Calculated properties

takedaite (Ca$_{3}$(BO$_{3}$)$_{2}$)
functional: r²SCAN
formation energy per atom: -3.15 eV atom⁻¹
expt.: formation enthalpy = -3429.1 kJ/mol (298 K)

PtZnSi [F$\bar{4}$3m]
functional: r²SCAN
cell volume per atom: 16.3 Å^3/atom

Pt$_{8}$ReO$_{4}$(PO$_{4}$)(SO$_{4}$)$_{6}$ [P2]
functional: HSE06
calculated band gap: 1.49 eV

LiAsF$_{6}$ [R$\bar{3}$]
functional: HSE06
calculated band gap: 8.38 eV

RbOCN [Pbcm], (100) surface plane
functional: r2SCAN+rVV10
valence band maximum below the vacuum level: 6.24 eV

ZnAl$_{3}$O$_{5}$ [P3]
functional: r²SCAN
magnetization M: 0.00 μ_B/atom

BiGa$_{2}$O$_{5}$ [P2$_{1}$/c]
functional: r2SCAN+rVV10
formation energy per atom: -1.74 eV atom⁻¹

LiMnAs [P4/nmm]
functional: r²SCAN
shear modulus G: 31 GPa
E-modulus: 76 GPa

Mn$_{4}$Fe$_{4}$C [I4/mmm]
functional: r²SCAN
magnetization M: 0.46 μ_B/atom

ordered NaCd$_{0.5}$Zn$_{0.5}$Br$_{2}$ [I$\bar{4}$2m]
functional: r²SCAN
density ρ: 3.22 g cm⁻³
formation energy ΔE$_{cp}$ relative to the most competing phases: 261 meV/atom
cohesive energy per atom: 2.29 eV atom⁻¹

VPd$_{5}$ [P4/nmm]
functional: r²SCAN
highest magnetic moment on any atom: 1.53 μ_B
saturation magnetisation μ_0M_s: 0.00 T
Fermi-level spin polarization magnitude: 0.00 %
min(E$_{non}$-FM) − E$_{FM}$: -66 meV per magnetic atom

Cu$_{2}$Sc$_{2}$O$_{5}$ [I4$_{1}$/amd]
functional: r2SCAN+U
highest magnetic moment on any atom: 0.61 μ_B
saturation magnetisation μ_0M_s: 0.00 T
min(E$_{non}$-FM) − E$_{FM}$: -39.1 meV per magnetic atom

SrPbHf$_{2}$O$_{6}$ [Pmn2$_{1}$]
functional: HSE06
calculated band gap: 4.57 eV

InHfPSe6 [P21/m]
functional: r2SCAN+rVV10
magnetization M: 0.00 μ_B/atom

TiTaOs$_{8}$ [Pm]
functional: r²SCAN
shear modulus G: 171 GPa
E-modulus: 441 GPa

ZrTaCo2 [Cmcm]
functional: PBEsol
calculated band gap: 0.00 eV

RbCuGe$_{2}$Te$_{3}$ [P6$_{3}$/m]
functional: HSE06
calculated band gap: 0.73 eV

orthorhombic AgInS$_{2}$, (110) surface plane
functional: r²SCAN
remark: may be polar
surface energy per unit area: 0.46 J m-2

Cr$_{2}$CoGa [P2/m]
functional: r²SCAN
formation energy per atom: -0.07 eV atom⁻¹

Pb$_{7}$SnTe$_{8}$ [Fm$\bar{3}$m]
functional: r2SCAN+rVV10
density ρ: 7.93 g cm⁻³
formation energy ΔE$_{cp}$ relative to the most competing phases: 2 meV/atom
cohesive energy per atom: 3.29 eV atom⁻¹

half-Heusler LiMgBi
functional: r2SCAN+rVV10
magnetization M: 0.00 μ_B/atom

FeO(OH)·H$_{2}$O [P1]
functional: r2SCAN+U+rVV10
highest magnetic moment on any atom: 3.82 μ_B
saturation magnetisation μ_0M_s: 0.00 T
min(E$_{non}$-FM) − E$_{FM}$: -179 meV per magnetic atom

WMn$_{2}$C [Cmcm]
functional: a learned potential, on a structure that the potential relaxed and DFT didn't
volume of the MLFF-optimized structure without DFT optimization: 10.46 Å^3/atom
formation energy from a machine-learning potential on its own relaxed structure without DFT relaxation: 0.050 eV atom⁻¹
machine-learned force field energy above the hull of competing phases (MLFF-optimised geometry, not optimised by DFT): 145 meV/atom

LuCuMn$_{2}$O$_{4}$ [P$\bar{3}$m1]
functional: r2SCAN+U
K$_{0}$: 124 GPa